Simulation summary

Compound & Functional & Remark & Result \\
\hline
gaseous RuF & r2SCAN-D4//PBE0-D3(BJ) & spin-orbit coupling is treated only roughly & energy of the sextet relative to the quartet 16.1 kJ/mol; BS-doublet energy relative to the quartet state 55.8 kJ/mol \\
gaseous FeCl & ωB97M-V//PBE0-D3(BJ) & spin-contaminated; a ground state's spin is unsure & energy of the sextet relative to the quartet 13.2 kJ/mol \\